First-principles data

Task: estimate the transition-state theory on r²SCAN+rVV10 (no better than guessing on published processes) result for the initial uptake of bis(ethylcyclopentadienyl)ruthenium after the inhibitor acetic acid (100 Pa; a layer with a one-molecule gap in each cell wherever it stays) on bare Ru(0001) vs. a-Al2O3 (7.2 OH/nm²) (precursor at 10 Pa) (remark: this method missed its lab check on sticking probabilities; first steps on ideal surfaces, not a film's selectivity; one patch of a glass that a learned potential made; the slab has a lower form; this approach missed its lab check on selectivity; uptake on Al2O3 is rough; uptake on Ru(0001) is rough).
Answer: log10 of the uptake selectivity for Ru(0001) over Al2O3 (ratio of rates) at 150 °C 19.6, log10 of the uptake selectivity for Ru(0001) over Al2O3 (ratio of rates) at 250 °C 16.0 and log10 of the uptake selectivity for Ru(0001) over Al2O3 (ratio of rates) at 350 °C 13.6